{"formula": "loss of one H atom from adsorbed CHCHCHCHCCHC to the Ru(10-11) surface, leaving CHCCHCHCCHC* and H*", "xc": "harmonic transition-state theory on r²SCAN+rVV10//rev-vdW-DF2", "remark": "the same calculation in rev-vdW-DF2 missed its lab check on barriers; close to its periodic image, so may depend on the cell's size", "log10(k1/s⁻¹), forward step, T = 200 °C": 11.0, "log10(k1/s⁻¹), forward step, T = 300 °C": 11.4, "log10(k1/s⁻¹), forward step, T = 400 °C": 11.6, "base-10 logarithm of the per-site reverse rate constant in s⁻¹ at 300 °C and unit coverages": 5.4}
{"formula": "reaction Si(CH3)2(N(C(CH3)(NCH3))(CH3))* → Si(CH3)(N(C(CH3)(NCH3))(CH3))* + CH3* on Ni(111)", "xc": "harmonic transition-state theory on RPBE//rev-vdW-DF2", "log10(k1/s⁻¹), forward step, T = 200 °C": 3.3, "log10(k1/s⁻¹), forward step, T = 300 °C": 5.0, "log10(k1/s⁻¹), forward step, T = 400 °C": 6.1, "base-10 logarithm of the per-site reverse rate constant in s⁻¹ at 300 °C and unit coverages": 4.9}
{"formula": "reaction Si(CH3)2(N(CH3)2)* → Si(CH3)(N(CH3)2)* + CH3* on Mo(110)", "xc": "harmonic transition-state theory on optB88-vdW//rev-vdW-DF2", "remark": "the same calculation in rev-vdW-DF2 missed its lab check on barriers", "log10(k1/s⁻¹), forward step, T = 200 °C": 6.8, "log10(k1/s⁻¹), forward step, T = 300 °C": 7.9, "log10(k1/s⁻¹), forward step, T = 400 °C": 8.7, "base-10 logarithm of the per-site reverse rate constant in s⁻¹ at 300 °C and unit coverages": 3.9}
{"formula": "dissociation of adsorbed IrF6 into adsorbed IrF5 and F on Si-precovered Ir(111) (7.8 Si atoms per nm²)", "case": "1.03 nm² cell", "xc": "harmonic transition-state theory on RPBE//rev-vdW-DF2", "remark": "the surface itself rearranges; an adsorbed state may be short-lived; it may split as it lands; may be too fast, as any rise to the separated fragments isn't counted; further bonds break past the saddle", "log10(k1/s⁻¹), forward step, T = 200 °C": 12.6, "log10(k1/s⁻¹), forward step, T = 300 °C": 12.6, "log10(k1/s⁻¹), forward step, T = 400 °C": 12.6}
{"formula": "reaction Rh(cod)(Cp)* → Rh(cod)* + (Cp)* on Rh(111) precovered with 5.1 H per nm²", "case": "1.57 nm² cell, cod: 1,5-cyclooctadiene", "xc": "harmonic transition-state theory on RPBE//rev-vdW-DF2", "remark": "the path may rise further; only an estimate, as no saddle converged; may be too fast, as any rise to the separated fragments isn't counted; the reactant is unbound in this method, so this means little", "log10(k1/s⁻¹), forward step, T = 200 °C": 3.2, "log10(k1/s⁻¹), forward step, T = 300 °C": 4.8, "log10(k1/s⁻¹), forward step, T = 400 °C": 6.0}
{"formula": "surface reaction SiClN(C(CH3)(NCH(CH3)2))(CH(CH3)2)(ads) → SiN(C(CH3)(NCH(CH3)2))(CH(CH3)2)(ads) + Cl(ads) on δ-Ni2Si(100) with Ni termination (lattice parameters b < a < c)", "xc": "harmonic transition-state theory on RPBE//rev-vdW-DF2", "log10(k1/s⁻¹), forward step, T = 200 °C": 9.6, "log10(k1/s⁻¹), forward step, T = 300 °C": 10.1, "log10(k1/s⁻¹), forward step, T = 400 °C": 10.5}
{"formula": "loss of one I atom from adsorbed Al(C2H5)3I to the surface, forming Al(C2H5)3* and I*, on Al-terminated CuAl2(001) (θ phase)", "xc": "harmonic transition-state theory on RPBE//rev-vdW-DF2", "remark": "only an estimate, as no saddle converged", "log10(k1/s⁻¹), forward step, T = 200 °C": 8.8, "log10(k1/s⁻¹), forward step, T = 300 °C": 9.5, "log10(k1/s⁻¹), forward step, T = 400 °C": 10.0, "base-10 logarithm of the per-site reverse rate constant in s⁻¹ at 300 °C and unit coverages": 10.3}
{"formula": "elementary step SiH3CH2CHCH2* → SiH2CH2CHCH2* + H* at the Co/Si-terminated (100) surface of CoSi", "xc": "harmonic transition-state theory on rev-vdW-DF2", "remark": "this method missed its lab check on barriers; the barrier may be too low, as DFT didn't follow the whole path; it probably has a faster way to split", "log10(k1/s⁻¹), forward step, T = 200 °C": 10.8, "log10(k1/s⁻¹), forward step, T = 300 °C": 11.2, "log10(k1/s⁻¹), forward step, T = 400 °C": 11.4, "base-10 logarithm of the per-site reverse rate constant in s⁻¹ at 300 °C and unit coverages": 7.1, "log10 of the reactive uptake coefficient per gas-surface collision at T = 300 °C": 0.0}
{"formula": "the reaction IrF6* + SiCl3* → IrF5* + SiCl3F* on Si-terminated IrSi(011) (axes b < a < c)", "xc": "harmonic transition-state theory on RPBE//rev-vdW-DF2", "remark": "only an estimate, as no saddle converged; further bonds break past the saddle", "base-10 logarithm of the per-site forward rate constant in s⁻¹ at 200 °C and unit coverages": 5.6, "base-10 logarithm of the per-site forward rate constant in s⁻¹ at 300 °C and unit coverages": 6.7, "base-10 logarithm of the per-site forward rate constant in s⁻¹ at 400 °C and unit coverages": 7.5, "base-10 logarithm of the per-site reverse rate constant in s⁻¹ at 300 °C and unit coverages": -3.4}
{"formula": "reaction Ti(CH3CH(CH3)O)* + H* → Ti* + CH3CH(CH3)OH* on Si-terminated C54-TiSi2(111)", "xc": "harmonic transition-state theory on RPBE//rev-vdW-DF2", "remark": "the saddle is only one stage's, and another may be higher; DFT didn't follow the whole path", "base-10 logarithm of the per-site forward rate constant in s⁻¹ at 200 °C and unit coverages": -7.3, "base-10 logarithm of the per-site forward rate constant in s⁻¹ at 300 °C and unit coverages": -3.7, "base-10 logarithm of the per-site forward rate constant in s⁻¹ at 400 °C and unit coverages": -1.3, "base-10 logarithm of the per-site reverse rate constant in s⁻¹ at 300 °C and unit coverages": 12.5}
{"formula": "surface reaction Ta((CH3)3CN)(NH)(ads) → Ta(NH)(ads) + (CH3)3CN(ads) on N-terminated ε-TaN(10-11)", "xc": "harmonic transition-state theory on rev-vdW-DF2", "remark": "this method missed its lab check on barriers; the saddle has no imaginary mode on a rigid slab", "log10(k1/s⁻¹), forward step, T = 200 °C": -1.4, "log10(k1/s⁻¹), forward step, T = 300 °C": 1.0, "log10(k1/s⁻¹), forward step, T = 400 °C": 2.7, "base-10 logarithm of the per-site reverse rate constant in s⁻¹ at 300 °C and unit coverages": 0.3}
{"formula": "bond scission of adsorbed SiFN(CH3)2 that gives N(CH3)2* and SiF* on Si-terminated MoSi2(112) with the tetragonal crystal structure", "xc": "harmonic transition-state theory on rev-vdW-DF2", "remark": "this method missed its lab check on barriers; the surface itself rearranges", "log10(k1/s⁻¹), forward step, T = 200 °C": 12.0, "log10(k1/s⁻¹), forward step, T = 300 °C": 12.2, "log10(k1/s⁻¹), forward step, T = 400 °C": 12.4, "base-10 logarithm of the per-site reverse rate constant in s⁻¹ at 300 °C and unit coverages": 11.7}